First-principles data

[r²SCAN+rVV10] amorphous Se-Si-Sb-As (27 at.% Si, 8 at.% Sb and 7 at.% As, balance Se) (remark: a learned potential made the glass; this method failed its lab check; its conductivities tend to be low): thermal conductivity (Allen-Feldman, 300 K) = 0.150 W/mK, thermal diffusivity a (T = 300 K) = 0.122 mm²/s